Simulation summary

[SCAN+rVV10] Mg2BN2Cl (space group C2/c, monoclinic): mean electron effective mass = 0.40 m_e
[r2SCAN] BeAg2GeO4 (space group I-4, tetragonal): mean electron effective mass = 0.32 m_e
[r2SCAN] Cs3NaAu2AsP (space group Pm, monoclinic): mean electron effective mass = 0.44 m_e
[r2SCAN] Sn3N4 (space group R-3m, rhombohedral): mean electron effective mass = 0.07 m_e
[r2SCAN+D4] Ag4C2S5O (space group P1, triclinic): mean electron effective mass = 0.63 m_e
[TM] BSiSbN4 (space group R3, rhombohedral): mean electron effective mass = 0.63 m_e
[r2SCAN+rVV10] HgZn4Te5 (space group P3m1, trigonal): mean electron effective mass = 0.09 m_e
[PBEsol] Be3Cd3Se2Te4 (space group P3m1, trigonal): mean electron effective mass = 0.12 m_e
[r2SCAN] Cu3VS2Te2 (space group Cmm2, orthorhombic): mean electron effective mass = 1.42 m_e
[HSE06] Cs2KRbSe2 (space group P-4m2): mean electron effective mass = 0.34 m_e
[TASK] Cd4MgS3Te2 (space group R3m, rhombohedral): mean electron effective mass = 0.21 m_e
[AK13] KAlSi (space group P-6m2, hexagonal) (remark: doubtful): mean electron effective mass = 0.81 m_e